Calculated properties

Crystal  Space group  System  Method  Result  experiment
ScRu2  Fd-3m, No. 227  -  LDA  density of states within about 0.2 eV of the Fermi level 1.042 states/eV per atom  -
La2Y3LuO9  P3m1, No. 156  -0.8% equibiaxial strain in (10-10)  HSE06  calculated band gap 5.52 eV  -
metallic lithium (Li)  I4/mmm, No. 139  -  r²SCAN  calculated band gap 0.00 eV  Li (phase not stated): band gap 0 eV (a metal, no gap)
ZrGe5N8  I-4, No. 82  -  LDA  calculated smallest direct gap 1.407 eV  -